- Cr4LaO12Y3 (space group Pm): r2SCAN+U volume per atom 11.2 A^3/atom
- Ni3Rh4Si (space group I4/mmm): r²SCAN volume per atom 12.4 A^3/atom